Relaxed structures from a DFT study of Cu substituting for Sc at the coincidence interface of Al3Sc(111) with Si-terminated 3C-SiC(111)

They can include metastable forms and reference structures, such as a clean host or a free molecule. Learned potentials proposed many of the starting structures, and made any amorphous part.

A slab (Al72C52CuSc23Si52, net moment 12.8 μB), relaxed in r2SCAN with the first 42 atoms held:
200
Lattice="11.5584 0 0 -5.7792 10.0099 0 0 0 35.03" pbc="T T F"
Si 0.038 0.011 13.966
Si 3.166 0.738 13.956
Si 6.247 1.494 13.966
Si 9.35 2.297 14.007
Si 0.934 3.042 13.97
Si 4.047 3.822 13.999
Si 7.133 4.646 13.97
Si -1.353 5.386 13.966
Si 1.764 6.127 13.999
Si 4.901 6.952 13.999
Si -3.546 7.731 13.956
Si -0.467 8.432 13.956
Si 2.645 9.213 13.97
C 1.39 1.29 14.541
C 4.519 2.018 14.539
C -3.136 5.917 14.541
C -0.034 6.62 14.539
C 6.227 8.263 14.539
C -2.209 8.97 14.476
C 0.899 9.693 14.541
C 9.83 0.523 14.655
C 7.574 2.768 14.655
C -0.912 3.6 14.655
C 2.263 4.312 14.652
C 5.369 5.163 14.652
C 3.079 7.427 14.652
Al 4.756 1.57 16.538
Al -0.542 6.639 16.538
Al 6.497 8.692 16.538
Al 1.865 1.313 16.568
Al 10.68 1.352 16.554
Al 7.867 1.618 16.554
Al -2.055 3.921 16.554
Sc 6.381 3.928 16.563
Sc 0.688 4.052 16.563
Al -3.393 6.317 16.568
Sc 3.642 8.921 16.563
Al 0.681 9.271 16.568
Al 3.391 4.073 16.657
Al 5.011 6.259 16.657
Al 2.309 6.569 16.657
Sc -2.209 8.97 16.673
Si 3.125 0.759 6.491
Si 6.238 1.525 6.495
Si 9.35 2.297 6.496
Si 0.902 3.071 6.495
Si 4.013 3.837 6.494
Si 7.124 4.604 6.495
Si -1.321 5.378 6.495
Si 1.794 6.149 6.494
Si 4.905 6.915 6.495
Si -3.543 7.685 6.491
Si -0.428 8.457 6.491
Si 2.686 9.226 6.495
Si -5.763 9.998 6.495
C 9.798 0.501 7.078
C 1.347 1.275 7.076
C 4.458 2.041 7.075
C 7.57 2.808 7.078
C -0.877 3.583 7.078
C 2.236 4.353 7.08
C 5.347 5.118 7.08
C -3.101 5.888 7.076
C 0.015 6.662 7.076
C 3.129 7.429 7.08
C 6.239 8.199 7.076
C -2.208 8.97 7.069
C 0.907 9.739 7.076
Si 9.799 0.501 8.98
Si 1.348 1.276 8.979
Si 4.459 2.039 8.978
Si 7.57 2.806 8.98
Si -0.878 3.584 8.98
Si 2.236 4.355 8.982
Si 5.346 5.117 8.982
Si -3.102 5.888 8.979
Si 0.014 6.662 8.978
Si 3.131 7.429 8.983
Si 6.24 8.2 8.978
Si -2.209 8.97 8.971
Si 0.908 9.738 8.979
C 4.908 0.242 9.569
C 8.024 1.011 9.582
C -0.432 1.792 9.582
C 2.68 2.562 9.582
C 5.791 3.319 9.583
C 8.899 4.088 9.582
C 0.456 4.868 9.583
C 3.571 5.633 9.59
C 6.676 6.398 9.583
C -1.768 7.171 9.569
C 1.356 7.94 9.583
C 4.465 8.714 9.583
C -3.987 9.488 9.57
Si 4.91 0.235 11.464
Si 8.025 1.013 11.477
Si -0.433 1.792 11.477
Si 2.687 2.557 11.48
Si 5.794 3.31 11.48
Si 8.9 4.087 11.477
Si 0.446 4.87 11.48
Si 3.571 5.634 11.489
Si 6.677 6.407 11.479
Si -1.775 7.173 11.464
Si 1.348 7.937 11.48
Si 4.472 8.721 11.48
Si -3.982 9.493 11.464
C 0.017 0.01 12.069
C 3.135 0.768 12.053
C 6.256 1.513 12.069
C 9.35 2.297 12.101
C 0.894 3.084 12.083
C 4.023 3.842 12.098
C 7.118 4.591 12.083
C -1.341 5.368 12.069
C 1.793 6.138 12.098
C 4.897 6.921 12.098
C -3.556 7.689 12.053
C -0.426 8.444 12.053
C 2.701 9.227 12.083
Al 0.627 2.306 18.895
Sc 3.476 2.299 18.895
Al 6.432 2.309 18.889
Sc 9.351 2.297 18.924
Al 7.925 4.747 18.896
Al -0.738 4.821 18.888
Sc 6.508 7.219 18.894
Sc 0.73 7.385 18.894
Al 2.163 9.848 18.895
Al 5.022 9.772 18.889
Al 2.079 4.807 18.963
Al 5.036 4.755 18.962
Al -2.153 7.302 18.953
Al 3.601 7.34 18.962
Al -3.68 9.758 18.953
Al -0.788 9.851 18.952
Sc 0.668 0.624 21.255
Al 3.558 0.625 21.294
Sc 6.467 0.645 21.255
Al 9.355 0.626 21.285
Al -0.76 3.135 21.285
Al 2.104 3.135 21.278
Al 5.009 3.128 21.286
Al 7.904 3.131 21.285
Sc -2.194 5.623 21.254
Al 0.685 5.646 21.287
Sc 3.574 5.634 21.276
Al 6.471 5.611 21.277
Al -3.639 8.126 21.294
Al 5.026 8.13 21.287
Al -0.756 8.151 21.295
Al 2.143 8.155 21.278
Al 2.117 1.459 23.644
Al 5.025 1.463 23.643
Al 7.916 1.472 23.65
Al 3.573 3.965 23.642
Al -3.641 6.461 23.644
Al -0.763 6.462 23.642
Al 2.13 6.47 23.643
Al 5.021 6.467 23.642
Al -5.098 8.976 23.642
Al 0.687 8.982 23.643
Al -0.772 1.466 23.651
Al -2.202 3.954 23.65
Sc 0.688 3.966 23.654
Sc 6.462 3.968 23.654
Sc -2.205 8.971 23.685
Sc 3.573 8.968 23.655
Sc 3.575 2.269 25.938
Sc 0.661 7.316 25.939
Sc 6.49 7.317 25.938
Sc 9.354 2.297 26.04
Al 0.696 2.341 26.064
Al 6.455 2.341 26.061
Al -0.717 4.787 26.061
Al 2.141 4.805 26.076
Al 5.012 4.806 26.075
Al 7.868 4.788 26.063
Al -2.205 7.319 26.066
Al 3.574 7.292 26.079
Al -3.635 9.797 26.065
Al -0.775 9.797 26.067
Al 2.163 9.773 26.065
Al 4.988 9.776 26.061
Cu 3.581 5.627 28.133
Sc 0.681 0.632 28.356
Sc 6.471 0.633 28.358
Al 2.139 3.188 28.418
Al 5.016 3.187 28.419
Sc -2.203 5.628 28.356
Al 0.741 5.609 28.419
Al 6.416 5.613 28.417
Al 2.177 8.102 28.419
Al 4.976 8.104 28.417
Al 9.357 0.541 28.535
Al -0.682 3.174 28.535
Al 7.835 3.178 28.533
Al 3.576 0.658 28.555
Al -3.672 8.122 28.552
Al -0.735 8.124 28.558

A slab (Al72C52CuSc23Si52, net moment 11.8 μB), relaxed in r2SCAN with the first 42 atoms held:
200
Lattice="11.5584 0 0 -5.7792 10.0099 0 0 0 35.03" pbc="T T F"
Si 0.038 0.011 13.966
Si 3.166 0.738 13.956
Si 6.247 1.494 13.966
Si 9.35 2.297 14.007
Si 0.934 3.042 13.97
Si 4.047 3.822 13.999
Si 7.133 4.646 13.97
Si -1.353 5.386 13.966
Si 1.764 6.127 13.999
Si 4.901 6.952 13.999
Si -3.546 7.731 13.956
Si -0.467 8.432 13.956
Si 2.645 9.213 13.97
C 1.39 1.29 14.541
C 4.519 2.018 14.539
C -3.136 5.917 14.541
C -0.034 6.62 14.539
C 6.227 8.263 14.539
C -2.209 8.97 14.476
C 0.899 9.693 14.541
C 9.83 0.523 14.655
C 7.574 2.768 14.655
C -0.912 3.6 14.655
C 2.263 4.312 14.652
C 5.369 5.163 14.652
C 3.079 7.427 14.652
Al 4.756 1.57 16.538
Al -0.542 6.639 16.538
Al 6.497 8.692 16.538
Al 1.865 1.313 16.568
Al 10.68 1.352 16.554
Al 7.867 1.618 16.554
Al -2.055 3.921 16.554
Sc 6.381 3.928 16.563
Sc 0.688 4.052 16.563
Al -3.393 6.317 16.568
Sc 3.642 8.921 16.563
Al 0.681 9.271 16.568
Al 3.391 4.073 16.657
Al 5.011 6.259 16.657
Al 2.309 6.569 16.657
Sc -2.209 8.97 16.673
Cu -0.432 1.787 4.811
Si -0.002 0.061 6.468
Si 3.119 0.762 6.515
Si 6.245 1.522 6.485
Si 9.422 2.277 6.468
Si 0.849 3.02 6.468
Si 4.01 3.833 6.48
Si 7.13 4.604 6.481
Si -1.32 5.372 6.518
Si 1.787 6.145 6.485
Si 4.902 6.921 6.48
Si -3.543 7.693 6.482
Si -0.428 8.458 6.496
Si 2.691 9.23 6.519
C 7.601 2.8 7.032
C 2.214 4.331 7.033
C 6.23 8.23 7.029
C 9.784 0.487 7.136
C 1.366 1.27 7.134
C 4.465 2.042 7.071
C -0.882 3.602 7.135
C 5.347 5.119 7.064
C -3.104 5.894 7.072
C 0.014 6.663 7.077
C 3.126 7.424 7.076
C -2.208 8.971 7.071
C 0.907 9.738 7.078
Si 9.795 0.497 9.007
Si 1.354 1.274 9.006
Si 4.462 2.041 8.974
Si 7.583 2.804 8.957
Si -0.879 3.59 9.007
Si 2.227 4.345 8.96
Si 5.346 5.117 8.967
Si -3.105 5.89 8.975
Si 0.015 6.662 8.98
Si 3.13 7.426 8.979
Si 6.235 8.213 8.956
Si -2.21 8.97 8.974
Si 0.908 9.739 8.981
C 4.908 0.243 9.57
C 8.02 1.014 9.588
C -0.432 1.793 9.601
C 2.685 2.566 9.587
C 5.8 3.32 9.568
C 8.894 4.091 9.586
C 0.461 4.871 9.59
C 3.567 5.627 9.575
C 6.671 6.406 9.567
C -1.768 7.171 9.57
C 1.357 7.941 9.583
C 4.466 8.709 9.588
C -3.988 9.483 9.576
Si 4.909 0.236 11.464
Si 8.021 1.016 11.48
Si -0.434 1.792 11.486
Si 2.691 2.56 11.481
Si 5.798 3.311 11.472
Si 8.896 4.088 11.479
Si 0.451 4.872 11.483
Si 3.569 5.63 11.481
Si 6.674 6.411 11.471
Si -1.775 7.172 11.464
Si 1.348 7.938 11.479
Si 4.473 8.717 11.482
Si -3.983 9.489 11.467
C 0.017 0.008 12.073
C 3.134 0.768 12.054
C 6.254 1.515 12.07
C 9.348 2.299 12.106
C 0.896 3.085 12.087
C 4.026 3.842 12.096
C 7.115 4.594 12.081
C -1.34 5.368 12.069
C 1.795 6.139 12.099
C 4.895 6.918 12.096
C -3.556 7.687 12.054
C -0.426 8.444 12.054
C 2.701 9.228 12.083
Al 0.627 2.307 18.893
Sc 3.476 2.299 18.896
Al 6.431 2.309 18.888
Sc 9.351 2.297 18.924
Al 7.925 4.747 18.894
Al -0.738 4.821 18.887
Sc 6.507 7.219 18.896
Sc 0.731 7.385 18.896
Al 2.163 9.848 18.893
Al 5.023 9.772 18.888
Al 2.081 4.808 18.964
Al 5.034 4.756 18.964
Al -2.153 7.301 18.951
Al 3.601 7.339 18.964
Al -3.681 9.759 18.951
Al -0.787 9.853 18.951
Sc -2.194 5.626 21.25
Sc 0.67 0.623 21.25
Al 3.559 0.626 21.294
Sc 6.464 0.644 21.251
Al 9.355 0.621 21.281
Al -0.756 3.138 21.281
Al 2.106 3.135 21.282
Al 5.007 3.128 21.289
Al 7.9 3.133 21.281
Al 0.686 5.647 21.29
Sc 3.573 5.634 21.279
Al 6.47 5.613 21.281
Al -3.64 8.126 21.293
Al 5.028 8.128 21.291
Al -0.756 8.15 21.295
Al 2.143 8.153 21.282
Al -0.767 1.463 23.632
Al 2.12 1.46 23.645
Al 5.022 1.465 23.644
Al 7.91 1.469 23.631
Al -2.201 3.961 23.631
Al 3.573 3.962 23.649
Al -3.643 6.463 23.646
Al -0.76 6.465 23.643
Al 2.127 6.473 23.65
Al 5.024 6.469 23.649
Al -5.097 8.973 23.644
Al 0.687 8.98 23.644
Sc 0.689 3.966 23.658
Sc 6.463 3.969 23.657
Sc -2.205 8.971 23.678
Sc 3.573 8.968 23.659
Al 0.682 2.327 26.044
Sc 3.576 2.283 25.955
Al 6.467 2.327 26.041
Sc 9.354 2.298 25.983
Al -0.737 4.783 26.04
Al 7.886 4.784 26.043
Sc 0.672 7.31 25.957
Sc 6.478 7.311 25.956
Al 2.156 9.793 26.044
Al 4.993 9.795 26.041
Al 2.16 4.816 26.133
Al 4.992 4.817 26.132
Al -2.204 7.33 26.064
Al 3.573 7.271 26.135
Al -3.627 9.792 26.063
Al -0.784 9.792 26.065
Sc 0.677 0.634 28.346
Sc 6.472 0.636 28.347
Sc -2.203 5.625 28.345
Al 2.069 3.14 28.375
Al 5.08 3.142 28.371
Al 0.665 5.573 28.372
Al 6.49 5.58 28.372
Al 2.166 8.187 28.373
Al 4.981 8.187 28.373
Al 9.355 0.603 28.528
Al -0.736 3.144 28.528
Al 7.886 3.148 28.527
Al 3.574 0.642 28.554
Al -3.658 8.13 28.552
Al -0.75 8.133 28.555
